Computed values

- Hf4TeSe3 (Cc, no. 9), Cc chemical order, 50% hetero-pairs: r²SCAN volume per atom 20.3 A^3/atom
- Pt2Pd3 (I4/mmm, no. 139): LDA mean density of states in a window of roughly ±0.2 eV centred on EF 1.943 states/eV per atom
- Y4BiSb3 (Cmmm, no. 65): r²SCAN longest Sb bond length in the first coordination shell 3.120 Å
- Cu6SnTeS8 (F-43m, no. 216): MACE-MPA-0 (machine-learned potential) (remark: without LO-TO splitting) maximum zone-center phonon frequency (no LO-TO splitting) 316 cm^-1